{"formula": "(0001) surface of β-Si3N4 with NH2 and NH coverages of 6.0 and 6.0 nm⁻²", "case": "C atom (in a molecule with no bond to the surface; bonded to N and 3 C) of intact adsorbed Ta(NtBu)(NEt2)3, at a coverage of 0.67/nm²", "xc": "r2SCAN ΔSCF on r2SCAN+rVV10 geometries", "remark": "not checked against measurements", "core-level C 1s binding-energy shift (relative to C bonded to N and 3 C in gaseous Ta(NtBu)(NEt2)3) [eV]": -0.74, "initial-state part of the C 1s shift (relative to C bonded to N and 3 C in gaseous Ta(NtBu)(NEt2)3) [eV]": -0.04, "final-state (screening) part of the C 1s shift (relative to C bonded to N and 3 C in gaseous Ta(NtBu)(NEt2)3) [eV]": -0.70}
{"formula": "amorphous HfO2 surface at a coverage of 6.7 OH per nm²", "case": "C atom (in C6H16HfN2; bonded to 3 H and N; one of 2 alike) of the adsorbed product of the step O-H* + O-Hf(NEtMe)3* → (O)2Hf(NEtMe)2* + HNEtMe (earlier: Hf(NEtMe)4 binds at O-H and loses NEtMe as HNEtMe), at a coverage of 0.84/nm²", "xc": "r2SCAN ΔSCF on r2SCAN+rVV10 geometries", "remark": "not checked against measurements; one small patch, and a learned potential made the glass; the product may have lower forms", "C 1s core-level shift (CLS) vs. C bonded to 3 H and N in gas-phase TEMAH, averaged over 4 such atoms [eV]": -0.93, "C 1s ΔE_i, initial-state part, relative to C bonded to 3 H and N in gaseous Hf(NEtMe)4, averaged over 4 such atoms [eV]": -0.25, "ΔE_FS for C 1s relative to C bonded to 3 H and N in gaseous Hf(NEtMe)4, mean of 4 such atoms [eV]": -0.68}
{"formula": "hydroxylated monoclinic ZrO2(-111), with 4.5 bridging OH per nm²", "case": "C atom (bonded to 3 H and C) of intact adsorbed Pt(MeCp)Me3, coverage 0.75 per nm²", "xc": "HSE06 ΔSCF on r2SCAN+rVV10 geometries", "remark": "not checked against measurements", "core-level C 1s binding-energy shift (relative to C bonded to 3 H and C in gaseous Pt(MeCp)Me3) [eV]": -0.84}
{"formula": "nitrided 4H-SiC(11-20)/SiO2 stack", "case": "C atom (bonded to 1 H at 1.11 Å and 3 Si at 1.92 to 1.93 Å; bonded to the added H; 2.3 Å into the 4H-SiC from the interface) at interstitial H (charge +1; 3.3 Å into the 4H-SiC from the interface) in a stack", "xc": "HSE06 ΔSCF", "remark": "atoms' shifts narrowly missed their lab check; one small model of the interface", "shift in the carbon 1s core-electron binding energy from its mean inside the pristine 4H-SiC [eV]": 1.67}
{"formula": "clean Ge(100)-p(2×2) with buckled dimers", "case": "C atom (bonded to H and 2 C; one of 4 alike) of intact adsorbed benzotriazole, at a coverage of 0.78/nm²", "xc": "r2SCAN ΔSCF on r2SCAN+rVV10 geometries", "remark": "not checked against measurements; less sure, as electrons probably drifted into a level that the hole pulls down", "core-level C 1s binding-energy shift (relative to C bonded to H and 2 C in gaseous benzotriazole, a mean over 4 such atoms) [eV]": -0.16, "final-state (screening) part of the C 1s shift (relative to C bonded to H and 2 C in gaseous benzotriazole, a mean over 4 such atoms) [eV]": -1.56}
{"formula": "pristine rhodium (111) substrate", "case": "C atom (bonded to 3 H and S) of intact adsorbed MeSH, at a coverage of 1.01/nm²", "xc": "RPBE ΔSCF on r2SCAN+rVV10 geometries", "remark": "not checked against measurements; at best metastable, as a reacted form is lower", "core-level C 1s binding-energy shift (relative to C bonded to 3 H and S in gaseous MeSH, after adding the adsorbate-free surface's work function) [eV]": -1.62}
{"formula": "hydroxylated α-cristobalite SiO2(101) (single silanols, 4.9 OH/nm²)", "case": "C atom (in C4H12N2Si; bonded to 3 H and N; one of 3 alike) of the adsorbed product of the step O-SiH(NMe2)2* + H → O-SiH(NMe2)(NMeCH2)* + H2 (earlier: SiH(NMe2)3 binds at O-H and loses NMe2 as HNMe2), at a coverage of 0.61/nm²", "xc": "PBEsol ΔSCF on r2SCAN+rVV10 geometries", "remark": "not checked against measurements; the product may have lower forms", "E_B(C 1s) − E_B(C 1s, C bonded to 3 H and N in gas-phase SiH(NMe2)3) [eV]": 0.11}
{"formula": "amorphous InGaZnO4 surface at a coverage of 6.9 OH per nm²", "case": "C atom (in C4H13N2OSn; bonded to 3 H and N; C-N 1.46 Å; one of 2 alike) of the adsorbed product of the step O-Sn(NMe2)3* + H2O → O-Sn(NMe2)2(OH)* + HNMe2 (earlier: Sn(NMe2)4 binds at O-H and loses NMe2 as HNMe2), at a coverage of 0.86/nm²", "xc": "PBEsol ΔSCF on r2SCAN+rVV10 geometries", "remark": "not checked against measurements; one small patch, and a learned potential made the glass; the surface is metastable, as it has a lower form; the product may have lower forms", "C 1s XPS peak shift in binding energy, referenced to the C site bonded to 3 H and N in the gas-phase TDMASn precursor [eV]": -1.27}
{"formula": "adsorbate-free wurtzite-type ZnO(10-10)", "case": "C atom (in C2H6N; bonded to 3 H and N; C-N 1.42 Å) of the adsorbed product of the step Hf(NMe2)4 → Hf(NMe2)3* + NMe2*, at a coverage of 0.75/nm²", "xc": "r2SCAN ΔSCF on r2SCAN+rVV10 geometries", "remark": "not checked against measurements; the product may have lower forms", "carbon 1s core-electron binding-energy shift relative to C bonded to 3 H and N in gaseous Hf(NMe2)4, averaged over 8 such atoms [eV]": -0.58, "initial-state C 1s binding energy shift vs. C bonded to 3 H and N in gas-phase Hf(NMe2)4, mean of 8 such atoms [eV]": 0.82, "ΔBE_final(C 1s) vs. gas-phase TDMAHf, C with 3 H and N neighbours, mean over 8 such atoms [eV]": -1.40}
{"formula": "distorted, bare (100) slab of cubic TaN", "case": "C atom (bonded to 3 H and C; one of 8 alike) of intact adsorbed Ti(OiPr)4, at a coverage of 0.65/nm²", "xc": "RPBE ΔSCF on r2SCAN+rVV10 geometries", "remark": "not checked against measurements; the thin slab distorts; the surface is metastable, as it has a lower form; the slab is probably too thin, so it may be 0.4 eV off; the hole is probably overscreened in this small cell", "core-level C 1s binding-energy shift (relative to C bonded to 3 H and C in gaseous Ti(OiPr)4, after adding the adsorbate-free surface's work function) [eV]": -1.19}
{"formula": "pristine titanium (0001) substrate", "case": "C atom (in C6H12NSi2; bonded to H and Si, and to 3 Ti of the surface; one of 3 alike) of reacted SiMe3(NHSiMe3) (split into C6H12NSi2 (on Ti) and 7 × H (on Ti)), at a coverage of 0.84/nm²", "xc": "PBEsol ΔSCF on r2SCAN+rVV10 geometries", "remark": "not checked against measurements; other products may be lower", "core-level C 1s binding-energy shift (relative to C bonded to 3 H and Si in gaseous SiMe3(NHSiMe3), after adding the adsorbate-free surface's work function) [eV]": -2.58}
{"formula": "4H-SiC", "sg": "#186", "case": "(Si_C + Cl_C) complex, 4H polytype, charge +3, on the C site with 4 Si at 1.89 Å, atom: C with 4 Si at 1.82 to 1.91 Å, 3.2 Å from the defect", "xc": "HSE06 ΔSCF on r2SCAN geometries", "remark": "such values missed their lab check", "C 1s XPS chemical shift vs. the equivalent site in the defect-free crystal [eV]": 1.40, "C 1s BE shift referenced to the mean over C sites in the pristine host [eV]": 1.38}